Simulation summary

Within PBE0-D3(BJ)//ωB97X-D3(BJ), formation of a rearranged MoH₂⁺ ion via e⁻ + MoH₂Cl → MoH₂⁺ + Cl + 2e⁻ in the gas phase (remark: not checked against measurements) is found to have a thermochemical threshold at 0 K of 11.03 eV.
Within r2SCAN-D4//ωB97X-D3(BJ), the dissociative (e,2e) reaction of gas-phase SiF(SH) leading to neutral Si(SH) and the F⁺ ion (remark: not checked against measurements) is found to have a thermochemical threshold at 0 K of 23.53 eV.
Within ωB97M-V//ωB97X-D3(BJ), the gas-phase ion-pair formation e⁻ + NiCl2(SMe2) → NiCl2⁻ + Me2S⁺ + e⁻ (remark: not checked against measurements) is found to have a thermochemical threshold at 0 K of 6.71 eV.
the gas-phase dissociative electron attachment e⁻ + BH2(NHMe) → BH(NHMe)⁻ + H was studied in CCSD(T)//ωB97X-D3(BJ) (remark: not checked against measurements), where its thermochemical threshold at 0 K equals 4.50 eV.